Crystal  Symmetry  Functional  Result  expt.
Cu7S4  Pnma  r²SCAN  mass per unit volume 5.70 g/cm^3; energy relative to competing phases 6 meV/atom; cohesive energy of the solid 3.79 eV/atom; density of states at the Fermi level 0.39 per eV per atom  density 5.68 g/cm³ (anilite, X-ray density)
LiSr2Si3  Fddd  r²SCAN  mass per unit volume 3.07 g/cm^3; energy relative to competing phases -17 meV/atom; cohesive energy of the solid 3.71 eV/atom; density of states at the Fermi level 0.08 per eV per atom  -
Ca2Co3O8  P2/c  r2SCAN+U  mass per unit volume 4.42 g/cm^3; energy relative to competing phases 82 meV/atom  -
Al7O9  C2/m  r²SCAN  mass per unit volume 3.34 g/cm^3; energy relative to competing phases 128 meV/atom; cohesive energy of the solid 6.14 eV/atom; density of states at the Fermi level 0.04 per eV per atom  -
ScPo2  P-3m1  vdW-DF-cx  mass per unit volume 8.24 g/cm^3; energy relative to competing phases 80 meV/atom; density of states at the Fermi level 0.55 per eV per atom  -
LiV3Cu3  Cmmm  r²SCAN  mass per unit volume 6.56 g/cm^3; energy relative to competing phases 46 meV/atom; cohesive energy of the solid 3.87 eV/atom; density of states at the Fermi level 0.58 per eV per atom  -
Sr2LaV2O7  P2_1/m  r²SCAN  mass per unit volume 5.80 g/cm^3; energy relative to competing phases 2 meV/atom; cohesive energy of the solid 6.22 eV/atom; density of states at the Fermi level 0.11 per eV per atom  -
Cs8PbSn3Te12  P1  HSE06+D3  mass per unit volume 5.02 g/cm^3; energy relative to competing phases 65 meV/atom  -
orthorhombic SrPbO3  Pnma  r²SCAN  mass per unit volume 7.71 g/cm^3; energy relative to competing phases -23 meV/atom; cohesive energy of the solid 4.56 eV/atom  density 7.79 g/cm³ (orthorhombic distorted perovskite)
CuRu3O12  R3c  r2SCAN+U  mass per unit volume 3.12 g/cm^3; energy relative to competing phases 63 meV/atom  -
MgRh2In  Fm-3m  r²SCAN  mass per unit volume 9.20 g/cm^3; cohesive energy of the solid 4.34 eV/atom; density of states at the Fermi level 0.321 per eV per atom  -
SrSc7As4S4  Pmmm  r²SCAN  mass per unit volume 4.26 g/cm^3; energy relative to competing phases 36 meV/atom; cohesive energy of the solid 5.21 eV/atom; density of states at the Fermi level 0.29 per eV per atom  -